Simulation summary

Calculations on Pt₂B (P4/mmm) with LDA yield a density of states within about 0.4 eV of the Fermi level of 0.292 states/eV per atom.
With LDA, we obtain for Ag6InSn (Cmmm) (1 + 1 superlattice) a density of states within about 0.4 eV of the Fermi level of 0.272 states/eV per atom.